First-principles data

| compound | space group | case | functional | remark | result |
|---|---|---|---|---|---|
| Pt1 S6 Sn2 | C2/m, #12 | - | HSE06+D3 | - | shortest Sn–neighbor distance in the first coordination shell 2.538 Å; longest Sn–neighbour distance in the first coordination sphere 2.564 Å |
| Ge2 S1 Se2 Sn1 | P3m1, #156 | - | DFT-PBEsol | - | V/N 22.4 A^3/atom |
| Cd1 Mg7 | P6̄m2, #187 | - | DFT-r2SCAN | doubtful | N(E) within ~0.2 eV of E_F 0.280 states/eV per atom |
| Cr1 Mn1 Pt6 | P4/mmm, #123 | +1% biaxial strain in the (110) plane | DFT-PBEsol | - | V/N 14.6 A^3/atom |